First-principles data

amorphous Ga2O3, reaction Ga-O + H2 → Ga-H + H-O of one molecule with one Ga-O bond, at one 1.78 Å bond picked for a low transition state and for a low product, with the attacked Ga bonded to 4 O, and the leaving O to 2 Ga at an angle of 140° to the bond, in the product | r2SCAN+rVV10 (remark: a learned potential made the glass; other bonds change too; reducing the cations instead may be far more favourable; the attacked bond doesn't fully break) | Ga–O distance (attacked atom to leaving atom): 1.95 Å | Ga–H attack distance (target atom to the attacking atom of the molecule): 1.55 Å | distance between the attacking H of the molecule and the transferred H: 3.40 Å | O(leaving)–H(transferred) distance: 0.97 Å
amorphous-phase InGaZnO4, reaction Ga-O + HBr → Ga-Br + H-O of one molecule with one Ga-O bond, single Ga–O bond (1.87 Å) selected for a low-lying transition state, with the Ga under attack coordinated by 5 O and the leaving O coordinated by 2 Ga + 1 Zn, angles to the bond 115° and 123°, product state | r2SCAN+rVV10 (remark: a learned potential made the glass; other bonds change too; the molecule falls apart with no barrier; the attacked bond doesn't fully break) | Ga–O distance (attacked atom to leaving atom): 1.95 Å | internuclear distance r between the attacked gallium and the bromine of the attacking molecule: 2.82 Å | interatomic distance between the reacting molecule's Br and the migrating H: 2.95 Å | O(leaving)–H(transferred) distance: 1.06 Å